## Cu diffusion along the Σ9 (221)[1-10] symmetric tilt grain boundary in fcc Au
GGA-PBEsol results
remark: the same calculation in r2SCAN missed its lab check
activation energy for migration of the Cu–vacancy pair on Au sites along [1$\bar{1}$0]: 0.33 eV
activation energy for migration of the Cu–vacancy pair on Au sites along [11$\bar{4}$]: 0.59 eV
Cu interstitial(cy) migration barrier along [1$\bar{1}$0]: 0.54 eV